Simulation summary

DFT-PBEsol gives SiO2 [P6422] (+1.5% uniaxial strain along [1-100]) a total energy per atom referenced to zero strain of 1.165 meV/atom and a uniaxial stress σ (positive in tension) of 1.905 GPa. PW91 gives Sn3Pb3Si2 [P3m1] (+2% uniaxial strain along [1-100]) (remark: doubtful: it includes the strain energy of another functional's geometry) a total energy per atom referenced to zero strain of 2.755 meV/atom. PET-OMat-S+D3(BJ) (machine-learned potential) predicts that ordered Ge$_{0.25}$Si$_{0.75}$O$_2$ [C2] ((001) biaxial strain, ε = -2.25%) has a total energy per atom referenced to zero strain of 2.784 meV/atom and a half-trace of the in-plane stress tensor (compression negative) of -1.479 GPa. GFN1-xTB (tight binding) gives α-Si$_3$N$_4$ (-1.6% strain applied along the [11-20] axis) a total energy per atom referenced to zero strain of 2.218 meV/atom and a uniaxial stress σ (positive in tension) of -3.863 GPa. Stillinger-Weber (force field) gives a sheet of Mo3S5Te (+1% biaxial strain in its plane) a total energy per atom referenced to zero strain of 2.221 meV/atom and an average in-plane stress (tensile positive) of 1.165 N/m. MACE-MPA-0 (machine-learned potential) predicts that Sr$_2$TiSnO$_6$ [I4/m] (+0.8% strain applied along the [100] axis) has a total energy per atom referenced to zero strain of 0.542 meV/atom and a uniaxial stress σ (positive in tension) of 1.674 GPa. PET-MAD-S 1.6 (machine-learned potential) predicts that ordered Ge$_{1.5}$Si$_{1.5}$N$_4$ [Pm] (+1.5% (100) biaxial strain, out-of-plane dimension fixed) has a total energy per atom referenced to zero strain of 7.860 meV/atom and a half-trace of the in-plane stress tensor (compression negative) of 7.252 GPa. SevenNet-l3i5 (machine-learned potential) predicts that NiAl [R-3m] ((0001) biaxial strain, ε = +1.5%) has a total energy per atom referenced to zero strain of 4.389 meV/atom and a half-trace of the in-plane stress tensor (compression negative) of 3.549 GPa. PBE+D3(BJ) gives Al2B2N2AsP [P-6m2] (+3.6% shear strain between [11-20] and [0001]) a total energy per atom referenced to zero strain of 0.540 meV/atom and a σ$_{shear}$ of 0.333 GPa. DFT-r2SCAN predicts that Hf$_3$NbO$_8$ [P-4m2] (+1.6% (110) biaxial strain, out-of-plane dimension fixed) has a total energy per atom referenced to zero strain of 7.354 meV/atom and a half-trace of the in-plane stress tensor (compression negative) of 6.904 GPa. DFT (LDA) predicts that PbSnO$_3$ [Amm2] ((010) biaxial strain, ε = +1.5%) has a total energy per atom referenced to zero strain of 4.687 meV/atom and a half-trace of the in-plane stress tensor (compression negative) of 3.696 GPa. DFT-PBEsol predicts that TiSiO4 [P2] (+4.5% shear strain between [100] and [001]) has a total energy per atom referenced to zero strain of 1.985 meV/atom and a σ$_{shear}$ of 0.903 GPa. PET-OMat-S (machine-learned potential) predicts that zircon-type ScPO$_4$ [I4$_1$/amd] ((001) biaxial strain, ε = +1%) has a total energy per atom referenced to zero strain of 1.455 meV/atom and a half-trace of the in-plane stress tensor (compression negative) of 2.097 GPa. PET-OMat-S (machine-learned potential) predicts that Pb$_3$HfNb$_2$O$_9$ [Cmmm] (+1% (001) biaxial strain, out-of-plane dimension fixed) has a total energy per atom referenced to zero strain of 3.430 meV/atom and a half-trace of the in-plane stress tensor (compression negative) of 3.792 GPa. PET-OMat-S (machine-learned potential) gives ZrPdNi2Si4 [Pm] (+3% biaxial strain in the (001) plane) a total energy per atom referenced to zero strain of 11.09 meV/atom and a half-trace of the in-plane stress tensor (compression negative) of 3.667 GPa. DFT-PBE predicts that a sheet of Sb2Te3 (+3% biaxial strain in its plane) has a total energy per atom referenced to zero strain of 11.82 meV/atom and an average in-plane stress (tensile positive) of 1.991 N/m. DFT-PBEsol predicts that ordered Mg$_{0.75}$Zn$_{0.25}$O [Pmm2] ((010) biaxial strain, ε = -1.5%) has a total energy per atom referenced to zero strain of 4.464 meV/atom and a half-trace of the in-plane stress tensor (compression negative) of -4.231 GPa. DFT-PBE predicts that δ-MoN [P6$_3$mc] (+2% strain applied along the [0001] axis) (remark: doubtful) has a total energy per atom referenced to zero strain of 7.193 meV/atom. MACE-MPA-0 (machine-learned potential) predicts that cubic SrTiO$_3$ [Pm-3m] (+1.5% strain applied along the [111] axis) has a total energy per atom referenced to zero strain of 2.302 meV/atom and a uniaxial stress σ (positive in tension) of 3.983 GPa. PET-OMAD-S (machine-learned potential) predicts that YScSi$_2$O$_7$ [C2] ((001) biaxial strain, ε = +1%) has a total energy per atom referenced to zero strain of 1.522 meV/atom and a half-trace of the in-plane stress tensor (compression negative) of 2.059 GPa. SevenNet-0 (machine-learned potential) gives Ru$_6$Ir [P-3m1] ((10-10) biaxial strain, ε = -0.8%) a total energy per atom referenced to zero strain of 1.005 meV/atom and a half-trace of the in-plane stress tensor (compression negative) of -1.498 GPa. rVV10 predicts that Ga4TeSe3 [P3m1] (+2.25% uniaxial strain along [11-20], other dimensions held) has a total energy per atom referenced to zero strain of 3.108 meV/atom and a uniaxial stress σ (positive in tension) of 1.590 GPa. PET-MAD-S 1.6 (machine-learned potential) gives perovskite HgTiO$_3$ [R-3c] (-1% strain applied along the [1-100] axis) a total energy per atom referenced to zero strain of 0.852 meV/atom and a uniaxial stress σ (positive in tension) of -2.379 GPa. DFT-PBEsol gives Bi$_2$RuFeO$_6$ [R3] (+0.8% strain applied along the [0001] axis) (remark: doubtful) a total energy per atom referenced to zero strain of 0.060 meV/atom and a uniaxial stress σ (positive in tension) of 0.478 GPa. PET-OMAD-S+D3(BJ) (machine-learned potential) predicts that SrHfSb$_2$Te$_2$ [P4mm] ((100) biaxial strain, ε = -1.5%) has a total energy per atom referenced to zero strain of 2.760 meV/atom and a half-trace of the in-plane stress tensor (compression negative) of -1.153 GPa. PET-MAD-S 1.6 (machine-learned potential) predicts that a two-dimensional (2D) nanosheet of In$_5$GaTe$_4$Se$_2$ (+2% in-plane biaxial strain) has a total energy per atom referenced to zero strain of 5.536 meV/atom and an average in-plane stress (tensile positive) of 1.120 N/m. DFT-PBEsol predicts that Sn$_6$SSe$_2$Te$_3$ [C2/m] ((001) biaxial strain, ε = +1%) has a total energy per atom referenced to zero strain of 1.223 meV/atom and a half-trace of the in-plane stress tensor (compression negative) of 0.709 GPa. SevenNet-l3i5 (machine-learned potential) gives monoclinic Nb$_6$C$_5$ ((001) biaxial strain, ε = +1.2%) a total energy per atom referenced to zero strain of 3.853 meV/atom and a half-trace of the in-plane stress tensor (compression negative) of 4.125 GPa. GFN1-xTB (tight binding) gives a two-dimensional (2D) nanosheet of C (+3% uniaxial strain along the shortest lattice vector, other dimensions fixed) a total energy per atom referenced to zero strain of 26.06 meV/atom and a σ$_{2D}$ (uniaxial, tensile positive) of 10.34 N/m. DFT-r2SCAN predicts that a two-dimensional (2D) nanosheet of Sb$_2$STe$_2$ (+2.4% in-plane biaxial strain) has a total energy per atom referenced to zero strain of 4.780 meV/atom and an average in-plane stress (tensile positive) of 1.016 N/m. DFT-PBE gives Na4CaCS [P-6m2] (+3% shear strain between [11-20] and [0001]) a total energy per atom referenced to zero strain of 0.475 meV/atom and a σ$_{shear}$ of 0.214 GPa. MACE-MPA-0 (machine-learned potential) gives ordered Ga$_{0.625}$Al$_{0.375}$P$_{0.5}$As$_{0.5}$ [R3m] (+2% (10-10) biaxial strain, out-of-plane dimension fixed) a total energy per atom referenced to zero strain of 9.918 meV/atom and a half-trace of the in-plane stress tensor (compression negative) of 3.419 GPa.